* SrZr2F11 [Ibam]: DFT (r2SCAN) magnetic polarization J 0.051 T, spin polarization at the Fermi level -100 %